Calculated properties

N12 run on magnesium zinc tungsten nitride MgZn2WN4 in I-42m (remark: doubtful) finished: harmonic mean of the directional hole effective masses = 0.935 m_e
WC run on AlGeO3 in P-31m finished: harmonic mean of the directional hole effective masses = 0.647 m_e
DFT (LDA) run on BeCu2I4 in I-42m finished: harmonic mean of the directional hole effective masses = 0.713 m_e
r2SCAN+D3(BJ) run on KSnFI2 in P21/m, sheet, 1 layer finished: harmonic mean of the directional hole effective masses = 0.696 m_e
optB88-vdW run on W2Mo3S6Se4 in Cm finished: harmonic mean of the directional hole effective masses = 0.800 m_e
hybrid DFT (HSE06) run on intermetallic Cs2SrMgBi2 in P-4m2 finished: harmonic mean of the directional hole effective masses = 0.750 m_e
r2SCAN+D3(BJ) run on ThOHCl in R-3m, atomically thin sheet, 1 layer (remark: doubtful) finished: harmonic mean of the directional hole effective masses = 1.572 m_e
r2SCAN+D3(BJ) run on AlPSe3 in R3, atomically thin sheet, 1 layer finished: harmonic mean of the directional hole effective masses = 0.366 m_e
LMBJ run on In2AlGa2P4As in Cm finished: harmonic mean of the directional hole effective masses = 0.399 m_e
AM05 run on Cd3HgGe2Te8 in C2 (remark: doubtful) finished: harmonic mean of the directional hole effective masses = 0.306 m_e
HLE17 run on Ag2B2SSe3 in C2 (remark: doubtful) finished: harmonic mean of the directional hole effective masses = 0.965 m_e
DFT (r2SCAN) run on Sr2CaBN3 in P4/mmm (remark: doubtful) finished: harmonic mean of the directional hole effective masses = 0.671 m_e